Within r2SCAN, cubic CaCu₇O₁₂ (Im3̄, cubic) is found to have a zz component of the Ca electric-field-gradient tensor in its principal axis system of 0.00 ×10²¹ V/m², a zz component of the O electric-field-gradient tensor in its principal axis system of -15.5 ×10²¹ V/m², an electric field gradient asymmetry η at the oxygen nucleus of 0.29, a magnitude of the O quadrupole coupling constant of 9.58 MHz and a highest ν_NQR(O) of 2.83 MHz.
Within r2SCAN, monoclinic CuInSn (C2/m, monoclinic) is found to have an average Bader volume of Cu of 14.9 Å³, an average Bader volume of In of 23.3 Å³ and an average Bader volume of Sn of 25.2 Å³.